Relaxed structures from a DFT study of Ir(MeCp)(cod) adsorbed on Ir(111) precovered with 5.6 CO per nm²

They can include metastable forms and reference structures, such as a clean host or a free molecule. Learned potentials proposed many of the starting structures, and made any amorphous part.

A slab (C23H19Ir151O9), relaxed in rev-vdW-DF2 with the first 100 atoms held:
202
Lattice="13.643 0 0 -6.8215 11.8152 0 0 0 32.5" pbc="T T F"
Ir 1.364 0.788 6
Ir 4.093 0.788 6
Ir 6.821 0.788 6
Ir 9.55 0.788 6
Ir 12.279 0.788 6
Ir 0 3.151 6
Ir 2.729 3.151 6
Ir 5.457 3.151 6
Ir 8.186 3.151 6
Ir 10.914 3.151 6
Ir -1.364 5.514 6
Ir 1.364 5.514 6
Ir 4.093 5.514 6
Ir 6.822 5.514 6
Ir 9.55 5.514 6
Ir -2.729 7.877 6
Ir 0 7.877 6
Ir 2.729 7.877 6
Ir 5.457 7.877 6
Ir 8.186 7.877 6
Ir -4.093 10.24 6
Ir -1.364 10.24 6
Ir 1.364 10.24 6
Ir 4.093 10.24 6
Ir 6.822 10.24 6
Ir 0 0 8.228
Ir 2.729 0 8.228
Ir 5.457 0 8.228
Ir 8.186 0 8.228
Ir 10.914 0 8.228
Ir -1.364 2.363 8.228
Ir 1.364 2.363 8.228
Ir 4.093 2.363 8.228
Ir 6.822 2.363 8.228
Ir 9.55 2.363 8.228
Ir -2.729 4.726 8.228
Ir 0 4.726 8.228
Ir 2.729 4.726 8.228
Ir 5.457 4.726 8.228
Ir 8.186 4.726 8.228
Ir -4.093 7.089 8.228
Ir -1.364 7.089 8.228
Ir 1.364 7.089 8.228
Ir 4.093 7.089 8.228
Ir 6.821 7.089 8.228
Ir -5.457 9.452 8.228
Ir -2.729 9.452 8.228
Ir 0 9.452 8.228
Ir 2.729 9.452 8.228
Ir 5.457 9.452 8.228
Ir 0 1.575 10.456
Ir 2.729 1.575 10.456
Ir 5.457 1.575 10.456
Ir 8.186 1.575 10.456
Ir 10.914 1.575 10.456
Ir -1.364 3.938 10.456
Ir 1.364 3.938 10.456
Ir 4.093 3.938 10.456
Ir 6.822 3.938 10.456
Ir 9.55 3.938 10.456
Ir -2.729 6.301 10.456
Ir 0 6.301 10.456
Ir 2.729 6.301 10.456
Ir 5.457 6.301 10.456
Ir 8.186 6.301 10.456
Ir -4.093 8.665 10.456
Ir -1.364 8.665 10.456
Ir 1.364 8.665 10.456
Ir 4.093 8.665 10.456
Ir 6.821 8.665 10.456
Ir -5.457 11.027 10.456
Ir -2.729 11.027 10.456
Ir 0 11.027 10.456
Ir 2.729 11.027 10.456
Ir 5.457 11.027 10.456
Ir 1.364 0.788 12.684
Ir 4.093 0.788 12.684
Ir 6.821 0.788 12.684
Ir 9.55 0.788 12.684
Ir 12.279 0.788 12.684
Ir 0 3.151 12.684
Ir 2.729 3.151 12.684
Ir 5.457 3.151 12.684
Ir 8.186 3.151 12.684
Ir 10.914 3.151 12.684
Ir -1.364 5.514 12.684
Ir 1.364 5.514 12.684
Ir 4.093 5.514 12.684
Ir 6.822 5.514 12.684
Ir 9.55 5.514 12.684
Ir -2.729 7.877 12.684
Ir 0 7.877 12.684
Ir 2.729 7.877 12.684
Ir 5.457 7.877 12.684
Ir 8.186 7.877 12.684
Ir -4.093 10.24 12.684
Ir -1.364 10.24 12.684
Ir 1.364 10.24 12.684
Ir 4.093 10.24 12.684
Ir 6.822 10.24 12.684
Ir 2.722 0.02 14.915
Ir 5.459 0.006 14.89
Ir 8.187 0.008 14.895
Ir -1.367 2.37 14.895
Ir 1.367 2.36 14.893
Ir 4.084 2.357 14.904
Ir 6.838 2.374 14.939
Ir 9.537 2.363 14.901
Ir -2.716 4.729 14.929
Ir -0.018 4.728 14.907
Ir 2.728 4.733 14.895
Ir 5.463 4.72 14.898
Ir 8.183 4.717 14.903
Ir -4.085 7.083 14.898
Ir -1.37 7.075 14.908
Ir 1.375 7.091 14.93
Ir 4.077 7.087 14.906
Ir 6.82 7.093 14.895
Ir 0.011 9.443 14.904
Ir 2.721 9.44 14.904
Ir 8.161 9.445 14.911
Ir -2.731 9.451 14.892
Ir 5.464 9.457 14.926
Ir 4.094 11.809 14.899
Ir 6.808 11.801 14.904
Ir -0.002 1.569 17.046
Ir 10.916 1.579 17.045
Ir 1.366 3.944 17.045
Ir 4.098 3.931 17.046
Ir 5.458 6.301 17.044
Ir 8.193 6.304 17.046
Ir 2.725 11.025 17.049
Ir 5.442 1.554 17.072
Ir 9.55 3.937 17.062
Ir -0.003 6.298 17.067
Ir -4.077 8.691 17.058
Ir -1.383 8.693 17.064
Ir 4.086 8.662 17.062
Ir -5.445 11.027 17.068
Ir -2.725 11.026 17.071
Ir -0.025 11.033 17.059
Ir 2.727 1.578 17.312
Ir 8.194 1.557 17.303
Ir -1.348 3.92 17.305
Ir 6.817 3.965 17.305
Ir -2.735 6.333 17.309
Ir 2.742 6.28 17.303
Ir 6.834 8.646 17.301
Ir 1.351 8.689 17.295
Ir 5.446 11.051 17.304
C 8.386 1.435 19.128
C 2.508 1.862 19.112
C -1.223 3.708 19.131
C 6.836 4.229 19.128
C 2.859 6.058 19.13
C -2.795 6.393 19.143
C 6.779 8.398 19.126
C 1.336 8.758 19.132
C 5.309 11.18 19.133
H 4.645 0.304 19.876
H -3.561 9.085 19.935
H -5.126 11.271 20.029
O 2.321 2.079 20.238
O 8.53 1.368 20.277
O -1.14 3.56 20.278
O 6.869 4.422 20.271
O 2.935 5.903 20.276
O -2.825 6.425 20.303
O 6.715 8.222 20.27
O 1.342 8.783 20.291
O 5.213 11.264 20.286
H -0.997 10.161 20.508
H 5.119 2.448 20.674
C -4.028 9.483 20.835
C 5.062 0.316 20.892
C -4.874 10.641 20.881
C -1.057 10.947 21.274
C 5.339 1.705 21.455
H 6.411 1.806 21.675
H 0.984 11.253 21.92
H 0.64 0.986 22.088
C -3.977 8.913 22.154
C -5.315 10.836 22.224
Ir -3.011 10.919 22.161
C 0.026 10.881 22.328
H 3.578 2.562 22.385
H -3.465 7.999 22.44
H 0.186 9.82 22.573
C 0.585 0.085 22.715
C 4.487 2.031 22.699
H 6.367 11.537 22.685
C -4.722 9.788 23.017
H 5.034 2.721 23.369
C 4.059 0.795 23.462
H 6.773 0.883 23.539
C -0.364 11.646 23.604
H 0.812 0.363 23.754
C -1.864 11.572 23.859
H 3.154 0.927 24.066
H -4.883 9.647 24.084
H 0.172 11.218 24.464
H -2.161 10.974 24.728
